According to r2SCAN0, orthorhombic SnMgSrSe4 (Fdd2, no. 43) (r2SCAN+rVV10 optimized structure) has a calculated minimum direct band gap of 3.80 eV.
At the HSEsol level, NaBrO3 (P213) shows an optical dielectric constant of 2.58.